Simulation summary

When the H-vacancy pair ($\mathrm{H_{i}}$–$\mathrm{V_{Sr}}$) in antiferrodistortive SrTiO$_3$ (charge 0, spin 1/2, about C1 symmetry, nucleus: Sr with 12 O at 2.56 to 2.93 Å, 2.93 Å from the atom with the most spin) is calculated with r2SCAN on HSE06 geometries (remark: this charge is never the stable one; some of the distortion may be the host's own; the isotropic part lacks core polarization), the a$_{iso}$(⁸⁷Sr) is 4.23 MHz and the ⁸⁷Sr anisotropic hyperfine coupling b (A∥ = a + 2b) is -0.12 MHz.